Fe5N (C222_1, orthorhombic) was studied in r²SCAN, where its net spin moment equals 2.21 Bohr magnetons per atom.

Sc2VTe5 (P-1, triclinic) was studied in r²SCAN+rVV10 (remark: the magnetic order is undecided), where its net spin moment equals 0.00 Bohr magnetons per atom.

Mg17Ni8Al8SiO17 (P4/mmm, tetragonal) was studied in r²SCAN, where its net spin moment equals 0.00 Bohr magnetons per atom.

La3Nb2Ge2 (P2/m, monoclinic) was studied in r²SCAN (remark: the magnetic order is undecided), where its net spin moment equals 0.08 Bohr magnetons per atom.

Within r²SCAN, Al2NbO5 (Pnnm) is found to have a net spin moment of 0.00 Bohr magnetons per atom.

FeGa2Sn (P4/mmm) was studied in r²SCAN (remark: the magnetic order is undecided), where its net spin moment equals 0.60 Bohr magnetons per atom.

Within r²SCAN+rVV10, Tl2BeSnTe4 (I-42m) is found to have a net spin moment of 0.00 Bohr magnetons per atom.

Ni2ScNbO6 (P2_1/c, monoclinic) was studied in r²SCAN+U, where its net spin moment equals 0.00 Bohr magnetons per atom.

Within r²SCAN+rVV10, Ga3P4 (Cm) is found to have a net spin moment of 0.00 Bohr magnetons per atom.

Within r²SCAN+rVV10, Cu2AgP2 (R-3m, rhombohedral) is found to have a net spin moment of 0.00 Bohr magnetons per atom.

AlSi3N5 (R3m, rhombohedral) was studied in r²SCAN, where its net spin moment equals 0.00 Bohr magnetons per atom.

Within r²SCAN, MgBe5N4 (R3m, rhombohedral) is found to have a net spin moment of 0.00 Bohr magnetons per atom.